Computed values

crystal & symmetry & case & method & remark & electron affinity χ [eV] & lab value \\
\hline
cubic cadmium sulfide (110) surface & F$\bar{4}$3m, no. 216 & 14.4 Å slab & HSE06@PBE & - & 4.29 & CdS (P63mc): electron affinity = 4.5 eV (n-type) \\
Al$_2$AsP (11$\bar{2}$0) surface & P3m1, no. 156 & 9.9 Å slab & DFT-LDA & - & 4.03 & - \\
Hf$_2$TiS$_3$Se$_3$ & Cm, no. 8 & nanosheet, 1-layer & hybrid DFT (HSE06) & - & 5.11 & - \\
CdI2-type germanium diiodide & - & nanosheet, 4-layer & rev-vdW-DF2 & - & 4.02 & - \\
lithium nitride hydride (Li$_4$NH) & - & slab model of the (001) surface, around 10 Å in thickness & WC & - & 1.36 & - \\
Ge2SSe & P21/m & sheet, 3 layers & DFT (PBE) & - & 3.57 & - \\
Zr$_3$Se$_2$S$_4$ & P$\bar{1}$, no. 2 & nanosheet, 1-layer & PBE+D3(BJ) & - & 5.25 & - \\
Ge$_2$SbAlSe$_5$ & P3m1, no. 156 & nanosheet, 1-layer & LDA+SOC & doubtful & 5.28 & - \\
Ge3Sn & P-3m1 & (10-10) surface, 10.8 Å film, hydrogen-capped & PBE+D3(BJ) & - & 4.06 & - \\
geikielite (magnesium titanate) & R$\bar{3}$, no. 148 & (0001) face, 4.6 Å slab & BLYP & - & 1.41 & - \\
CdHgZn$_2$S$_4$ (11$\bar{2}$0) surface & P3m1, no. 156 & 7.9 Å slab & DFT (PBEsol) & - & 4.20 & - \\
NaCl-type tin telluride (001) surface & - & 9.6 Å slab & HSEsol & - & 3.90 & SnTe (cubic, Fm-3m): electron affinity = 4.5 eV (298 K) \\
zinc telluride (ZnTe) & - & (110) face, 17.3 Å slab & DFT (r2SCAN) & - & 3.34 & ZnTe (F-43m): electron affinity = 3.5 eV (approximate value) \\
Pb$_2$SeTe (001) surface & P$\bar{1}$, no. 2 & 14.5 Å slab & HSE06@PBE & - & 3.42 & - \\
magnesium indium selenide (MgIn$_2$Se$_4$) & R$\bar{3}$m, no. 166 & nanosheet, 1-layer & PBE+D3(BJ) & - & 4.46 & - \\
Cu$_2$WP$_2$Cl$_2$ & - & neutral chlorine vacancy (V$_\text{Cl}$) in a sheet, supercell of 28 atoms & DFT (PBE) & doubtful & 4.61 & - \\